Calculated properties

formula, system, functional, remark, defect formation energy E^f[X^q] for q = 0 [eV]
interstitial N2 in a-InGaZnO with In:Ga:Zn = 1:1:4, "void-adjacent sites (mean), Fermi energy at the CB minimum, w.r.t. N2 gas", HSE06 (relaxed in HSE06), a learned potential made the glass; not checked against measurements; without dispersion, 1.20